Formula & Space group & Case & Functional & Remark & Result & measured \\
\hline
rhombohedral indium monoselenide & - & - & r2SCAN+D3(BJ) & - & computed energy band gap 0.83 eV & band gap 1.25 eV (γ, single crystal, 298 K, PL peak energy, exfoliated multilayer flake about 20 nm thick, photoluminescence) \\
Al₈CaSr₃ & R3m & K substitutional on Sr (next to 12 Al, 3 Ca and 1 Sr), 1 in 12 & r²SCAN & - & length of lattice vector a 5.793 Å; c 28.38 Å; average distance from the dopant site to its 16 nearest neighbors 3.443 Å; volume change per atom 0.202 % & - \\
VNb₃O₁₀ & Pm & - & HSE06+D3 & doubtful: the cell and its end members may not have kept one structure & mixing energy relative to V₂O₅ and Nb₂O₅ in the Pmmn structure 13.46 meV per atom & - \\
Lu₂C₃N₆ & R32 & - & HSE12 & - & computed largest Eg near the Fermi energy 5.368 eV; computed highest occupied to lowest unoccupied eigenvalue gap 5.368 eV & - \\
CdAgKSe₂ & P1̄ & Bi substitutional on Se, 1 in 12 & HSE & - & length of lattice vector a 5.935 Å; unit-cell edge length b 7.229 Å; c 7.379 Å; average distance from the dopant site to its 3 nearest neighbors 2.897 Å; volume change per atom 0.996 % & - \\
Bi₄S₃O₃ & Cc & - & r²SCAN & - & conduction-band effective mass 1.08 m_e & - \\
Ge3S2I2 & C2/m & - & GAM & doubtful: it includes the strain energy of another functional's geometry & formation enthalpy -0.22 eV/atom & - \\
Bi₂ZnSr₆ & P31m & - & MVS & - & electronic density of states near the Fermi level (within about 0.4 eV) 0.638 states/eV per atom & - \\
ZnCuP₂O₇ & C2 & As substitutional on O (site 1 of 4), 1 in 28 & r²SCAN & - & computed largest Eg near the Fermi energy 2.521 eV; computed highest occupied to lowest unoccupied eigenvalue gap 0.752 eV & - \\
La4As2TeS & Imma & (110) surface, 9.2 Å film & GGA-PBEsol & - & computed energy band gap 0.00 eV & - \\
CaAuAl & P4/nmm & (100) surface, 15.0 Å film & GGA-PBEsol & - & specific surface energy 1.04 J/m² & - \\
Re3SnS4Te4 & R3m & As substituting for S (next to 3 Re), 1 in 16 & PET-OMat-S (machine-learned potential) & - & substitution energy 1.04 eV & - \\
PtTa2Se6 & C2/m & sheet, 1 layer & rVV10 & - & formation enthalpy -0.52 eV/atom & - \\
Hf2Nb2S7Te & Cm & As substituting for S (site 2 of 7), 1 in 14 & HSE06+D3(BJ) & - & electronic density of states near the Fermi level (within about 0.4 eV) 0.330 states/eV per atom & - \\
MgO (magnesia) & Ibam & Cl substitutional on O (site 2 of 3), 1 in 24 & DFT-LDA & - & computed largest Eg near the Fermi energy 2.916 eV; computed highest occupied to lowest unoccupied eigenvalue gap 0.000 eV & undoped MgO (Fm-3m): band gap 7.83 eV \\
V₃AsN & Cmcm & O substitutional on N, 1 in 6 & mBEEF & doubtful: it includes the strain energy of another functional's geometry & substitution energy -0.98 eV & - \\
Sn₂AgPd & P3̄m1 & - & r²SCAN & - & atomic volume 21.5 Å³ per atom & - \\
Ni₃YSi₂ & P6₃/mmc & - & r²SCAN & - & electronic density of states near the Fermi level (within about 0.4 eV) 0.544 states/eV per atom & - \\
Ni₂YCaAs₂ & P6₃/mmc & neutral Y-on-Ca antisite, 36-atom cell & r²SCAN & - & electronic density of states near the Fermi level (within about 0.4 eV) 0.476 states/eV per atom & - \\
ZnYMg & P6̄2m & (101̄0) surface plane, 19.3 Å film & r²SCAN & - & specific surface energy 1.33 J/m² & - \\
Al₃Ni₂CoHf₃ & P6̄2m & - & r²SCAN & - & formation enthalpy -0.61 eV/atom & - \\
Au₃Yb & Pmmn & (100) surface plane, 9.9 Å film & r²SCAN & doubtful & electronic density of states near the Fermi level (within about 0.2 eV) 2.632 states/eV per atom & - \\
Ni₄Fe₅ & I4/mmm & - & r²SCAN & - & length of lattice vector a 7.494 Å; c 3.628 Å & - \\
AlMoHf₆ & C2/m & neutral Al-on-Hf antisite (12-fold site), 32-atom cell & HSE & - & electronic density of states near the Fermi level (within about 0.4 eV) 0.635 states/eV per atom & - \\
ZrTi2WC4 & C2/m & - & GGA-PBEsol & - & elastic Debye temperature θD 746.6 K & - \\
ZnNiPtTi & I4̄m2 & (100) surface plane, 3.8 Å film & WC & doubtful: it includes the strain energy of another functional's geometry & specific surface energy 2.31 J/m² & - \\
VCa₆O₈ & I4/mmm & neutral native Ca interstitial, 30-atom cell & AM05 & doubtful: the average over energy may be far from the value at the Fermi level itself, and can even change the other way & electronic density of states near the Fermi level (within about 0.4 eV) 0.207 states/eV per atom & - \\
Mg2Pd3Sn2 & R3m & (11-20) surface, 6.7 Å film & r²SCAN & - & electronic density of states near the Fermi level (within about 0.2 eV) 0.443 states/eV per atom & - \\
Pd₂Co & Immm & - & PET-OMat-S (machine-learned potential) & - & B0 158 GPa & - \\
AlGa₂MgCa & I4̄m2 & - & DFT-LDA & - & computed energy band gap 0.00 eV & - \\
AlGaZr₆ & P6̄m2 & neutral Al-on-Ga antisite, 48-atom cell, from the pure elements & DFT-LDA & doubtful: it includes the strain energy of another functional's geometry & ΔEf 0.11 eV & - \\
CuYbAs₂ & P4/nmm & (100) surface plane, 7.8 Å film & HSE & doubtful: it includes the strain energy of another functional's geometry & specific surface energy 0.77 J/m² & - \\